First-principles data

crystal, symmetry, method, result
BaRhIrSi2, I-4m2, DFT (r2SCAN), rigidity modulus 57.0 GPa; E-modulus 138 GPa; Poisson ratio 0.21; ρ 7.88 g cm⁻³; modulus of hydrostatic compression 67.7 GPa; A^U 1.4
Rb2SrPbBr6, P21/c, r²SCAN+rVV10, closest Pb–Br contact distance 3.00 Å; closest Sr–Br contact distance 3.00 Å; closest Rb–Br contact distance 3.39 Å